Calculated properties

At the r2SCAN+rVV10 level, wurtzite GaN with charge-compensating vacancies on 2.08% of cation sites and 2.08% of N sites (unstressed, Ga47N47 simulation cell, collective (uniform) polarization switching through a layered hexagonal intermediate structure) shows a volume per cation site at the transition state of 22.21 Å^3, a c/a at the transition state of 1.415 and a calculated E_g (at the transition state) of 1.02 eV.
According to ωB97M-V/SMD//B3LYP-D4, Ga–O bond cleavage in Ga(OH)2(H2O)-OGa(OH)2(H2O) (a cluster model of Ga2O3) by H2PO4⁻ in aqueous solution (3 extra explicit H2O, [etchant] = 1 M, incoming ligand coordinates to the metal first) (remark: this method missed its lab check; the metal has fewer neighbors than in many solids, so may react far more easily than its film; the metal may hold too few waters; ωB97M-V's barriers on metals are below measured ones; forms with a further bridge, which can be much lower, were left out) has a gas-phase electronic term ΔE‡_gas of the Gibbs energy of activation at 25 °C of 30.0 kJ mol⁻¹, a contribution of implicit solvation to the free energy of activation at 25 °C of -9.9 kJ mol⁻¹, a zero-point energy contribution to the Gibbs free energy of activation at 25 °C of -1.0 kJ mol⁻¹, a thermal enthalpy component of the free energy barrier at 25 °C of -2.9 kJ mol⁻¹ and a −TΔS‡ at 25 °C of 5.9 kJ mol⁻¹.
According to ωB97M-V without VV10//ωB97X-D3(BJ), gaseous Sn(SiH3)2 (name: bis(silyl)tin) has a net dipole moment of 1.09 D.
According to optB88-vdW//rev-vdW-DF2, SiCl2CH3 adsorbed on the Ni/Si-terminated NiSi(111) surface (remark: the same calculation in rev-vdW-DF2 missed its lab check) has a formation energy with CH4(g), SiH4(g), HCl(g) and H2(g) as reference species of -2.75 eV.
According to r2SCAN+rVV10, the reaction O-H* + Hf(MeCp)2Me2 → O-Hf(MeCp)2Me* + CH4 (Hf(MeCp)2Me2 = dimethylbis(methylcyclopentadienyl)hafnium) on a-TiO2 with a surface OH coverage of 4.1 per nm² (supercell area of 1.46 nm²) (remark: one patch of a glass that a learned potential made) has a r(Hf–O) for the bond formed, product structure of 2.01 Å.
At the HISS level, self-trapped holes (a peroxide at charge +2) in amorphous In-Ga-Zn oxide (In:Ga:Zn = 2:3:1) (on atoms within a few Å of an O site at the top of the valence band, originally bonded to Ga at 1.79 Å, In at 2.06 Å, Fermi level at the conduction band minimum, against the perfect film) (remark: a learned potential made the glass; not checked against measurements, and a related check on crystals missed; a single hole may be bound too weakly; one site in one model; includes a lasting rearrangement of the glass) shows a defect formation energy E^f[X^q] for q = +1 of 2.40 eV.
According to B2GP-PLYP-D3(BJ)//ωB97X-D3(BJ), the reaction RuOF3(g) + e⁻ → RuOF2⁺(g) + F⁻(g) + e⁻ (remark: not checked against measurements; a ground state's spin is unsure) has a 0 K thermochemical threshold energy of 10.43 eV.
According to DFT (r2SCAN), Pb on Ge's site in GeSi3 (space group P-4m2) (an ordered alloy) has a shortest Pb–Si separation, defect charge 0 of 2.56 Å and a Pb displacement from the ideal lattice site, charge state 0 of 0.01 Å.
At the B3LYP-D4/C-PCM with 12 explicit outer waters level, aqueous [Fe(C2H7NO)(H2O)5]³⁺ (octahedral, sextet, ligand bound by 1 alcohol O, protonated at amine N; ligand, in any protonation state: ethanolamine) shows a mean bond length from Fe to the ligand's alcohol O of 1.864 Å, an average Fe–OH₂ bond length of 2.095 Å, a count of donated hydrogen bonds to outer-sphere water of 10 and a number of hydrogen bonds accepted from outer-sphere water molecules of 1.
At the ωB97M-V//ωB97X-D3(BJ) level, gaseous MoCp(OH)⁺ (quartet, cation of: (cyclopentadienyl)(hydroxo)molybdenum) (remark: the doublet is spin-contaminated, so the true gap may differ much) shows a ΔE_elec (doublet − quartet) of 0.40 eV.
According to r2SCAN+rVV10, a bilayer of α-In2Se3-type In2S3 (fourfold side up) on α-In2Se3-type In2S3 (fourfold side down) midway between AbBcA BaCcB and AbBcA CbAaC stacking (anions in capital letters, lowest plane first, electric field D/ε0 applied along the stacking axis, positive bottom to top, atoms not allowed to move) (remark: not checked against measurements) has an energy relative to AbBcA BaCcB stacking at 2 V/nm of 21.37 meV per unit cell.
According to CCSD(T)//PBE0-D3(BJ), the gas-phase reaction Sn(SiH3)Cl3 → Sn(SiH3)Cl2 + Cl has a bond dissociation energy at 298 K (as an enthalpy) of 357.9 kJ mol⁻¹.